Formula, Symmetry, Case, Method, Remark, Result
dissociation step *Ru(CH2CHCHCH2)(CO)3 → *Ru(CO)3 + *CH2CHCHCH2 on O/Ru(0001) with 10.1 O atoms per nm² already on the surface, -, surface cell area 1.59 nm², harmonic transition-state theory on r2SCAN+rVV10//rev-vdW-DF2, "the same calculation in rev-vdW-DF2 missed its lab check on clean surfaces' barriers; a ligand is bound by another atom than usual; the barrier may be too high, as the path starts above the reactants' lowest state; only an estimate, as no saddle converged; may be too fast, as any rise to the separated fragments isn't counted", log10(kf/s⁻¹) at 200 °C 4.0; log10(kf/s⁻¹) at 300 °C 6.2; log10(kf/s⁻¹) at 400 °C 7.8
TiN(111) with a full layer of O on the sites of the next N layer and H on one O in three, -, "band of the antisymmetric Ti-O stretch of OH bonded to three Ti (8 modes per cell), cell area 0.9 nm²", rev-vdW-DF2, not checked against measurements; an idealized termination, surface-normal component of the infrared intensity per cell 0.0 km/mol
an extra Ni atom in amorphous La2Hf2O7, -, "charge 0, mean over cells' lowest sites", DFT (r2SCAN), this method missed its lab check; a learned potential made the glass, distance from Ni to its nearest neighbor 1.79 Å
single-layer MoS2 in which S has been replaced by Cl at a density of 1.4 per square nanometre, -, "recoil ejection of Cl from the surface, outermost surface Cl, 3-fold coordinated to Mo, kicked straight out along the normal, lateral cell area 1.40 nm², 0 K", r2SCAN molecular dynamics, not checked against measurements; the fragment may still share charge with the slab where its flight was stopped, "outward kinetic energy of the emitted chlorine atom far from the surface, estimated for a recoil of 3.066 eV 0.04 eV"
the aqueous cleavage of the Ga-As bond of Ga(OH)2(H2O)-AsH2 (a cluster model of GaAs) by H2SO4, -, "3 further explicit waters, etchant at 1 mol/L, its parts already together, a path on which the metal first binds the new group", ωB97M-V/C-PCM//B3LYP-D4, this method missed its lab check; includes the metal's uptake of water; the metal may hold too few waters, "Gibbs free energy of Int-1 referenced to reactants at infinite separation, bond whole, no new group besides water on the metal, T = 25 °C -7.7 kJ/mol"
wurtzite GaN, -, "defect pair of a cadmium atom occupying a gallium lattice site and an iron atom occupying a gallium lattice site, charge 0, spin 2, about C1 symmetry, nucleus: Ga with 4 N at 1.93 to 1.99 Å, 3.17 Å from the atom with the most spin", DD-PBE0 on HSE06 geometries, -, e²qQ/h for ⁶⁹Ga 14.4 MHz; spin-up minus spin-down electron count in the atom's Voronoi cell 0.005 electrons
Al(iPr-amd) adsorbed on Al-terminated NiAl(100), -, "iPr-amd: N,N'-diisopropylacetamidinate", rev-vdW-DF2, this method missed its lab check, "reaction energy to form it from solid aluminum and gaseous CH4, NH3 and H2 4.10 eV"
amorphous Ga-Zn mixed oxide with a molar Ga-to-Zn ratio of 2:1, -, "O atom (neighbours Ga at 1.86 Å (which has 4 O), Ga at 1.89 Å (4 O), Ga at 1.95 Å (3 O); 3.18 Å from the defect) at an O vacancy (charge 0; the missing O was bonded to 2 Ga and 1 Zn; nearest metals Zn at 1.6 Å, Ga at 1.7 Å, Ga at 2.4 Å, Ga at 3.1 Å and Ga at 3.2 Å), spectral broadening 1 eV, measured ZnO peak used as the energy calibration standard", r2SCAN with a full core hole, not checked against measurements; a learned potential made the glass, "X-ray absorption cross-section σ at O K-edge peak 1 of 2 1.23 Mb; σ_peak (O K-edge, 2nd of 2 peaks) 0.35 Mb"
WC, "P-6m2, no. 187", "V_C–Cl complex, Cl adjacent to 6 W and 8 C, including the cost of creating the C vacancy, relative to gas-phase Cl2 and pure carbon", RPBE on rescaled r2SCAN geometries, not checked against measurements, energy of solution ΔE_sol (ZPE not included) 3.81 eV; solution energy including r2SCAN zero-point energy 3.87 eV
amorphous-phase Ga2O3, -, "Ga atom (bonded to 5 O; 3.28 Å from the defect) at an O vacancy holding one H (charge -1; as H on metal; the missing O was bonded to 3 Ga; nearest metals Ga at 1.7 Å, Ga at 1.7 Å, Ga at 2.0 Å, Ga at 3.3 Å and Ga at 3.3 Å)", LAK on r2SCAN geometries, such values missed their lab check; a learned potential made the glass; metals trap two of the electrons, ⁷¹Ga quadrupolar coupling constant C_Q -13.6 MHz
SiO2 on the polar faces of 4H-SiC, -, O atom (bonded to 1 Si at 1.61 Å and 1 As at 1.83 Å with an angle of 114°; bonded to the added As; 3.0 Å into the amorphous SiO2 from the interface at the Si face (0001) of 4H-SiC) at a Si dangling bond (backed by three O) with As in place of the Si (charge 0; 4.7 Å into the amorphous SiO2 from the interface at the Si face (0001) of 4H-SiC) in a stack, PBEsol ΔSCF on HSE06 geometries, atoms' shifts narrowly missed their lab check; one small model of the interface, O 1s CLS vs. mean BE inside defect-free a-SiO2 -0.79 eV; O 1s initial-state shift with respect to the average binding energy in the interior of the amorphous SiO2 without the defect -0.01 eV; screening contribution to the O 1s binding-energy shift with respect to the average inside the a-SiO2 without the defect -0.78 eV
reaction Hf(CH3O)(MeCp)2(NH)* → Hf(CH3OH)(MeCp)2N* on Hf/N-terminated HfN(100), -, -, rev-vdW-DF2, -, "TS N···H distance (bond cleavage) 1.55 Å; O-H bond length in the transition state (forming bond) 1.13 Å; ν_imag of the transition state (magnitude, slab frozen) 717 cm^-1; net charge on the adsorbate at the saddle point (Bader partitioning) -0.78 e; zero-point energy correction to the forward activation energy -0.05 eV"